With PET-OMat-S (machine-learned potential), we obtain for S_Br in RbSn2AsBr2 (space group P-6m2) (sublattice concentration 1/8) a substitution energy of 0.95 eV.